* AlInGa2As3Sb (No. 38): OFR2 enthalpy of mixing ΔH_mix from the Amm2 end members In2Ga2As3Sb and Al2Ga2As3Sb 24.13 meV per atom